As measured, InN (P63mc) has a Vickers hardness of 11.2 GPa. As measured, InN (wurtzite, P63mc) has a Debye temperature of 660 K (calorimetric, calorimetry). SevenNet-0 (machine-learned potential) gives cubic indium nitride an empirical-model Hv of 7.402 GPa, a polycrystalline longitudinal sound velocity of 5.234 km s⁻¹, a transverse wave speed c<sub>T</sub> in a polycrystalline solid of 2.723 km s⁻¹ and a Debye temperature from elastic constants of 358.7 K.